Simulation summary

r2SCAN+rVV10 gives a surface Ir atom (bonded to H and 9 Ir, and to B of the adsorbate; 1.1 Å below the adsorbate-free surface's top heavy atom; one of 2 alike) beside reacted BH3 (split into B (on Ir and O), 2 × H (on Ir) and OH (with O from the slab, with no bond to the surface)) on Ir(111) surface with a 1/4 ML (2×2) oxygen overlayer in fcc hollow sites (adsorption density 0.98 nm⁻²) (remark: other products may be lower) an Ir-H bond distance of 1.58 angstrom, a minimum Ir–Ir bond length of 2.71 angstrom, a longest Ir–Ir bond of 2.80 angstrom and an Ir(surface)-B(adsorbate) bond distance of 2.10 angstrom.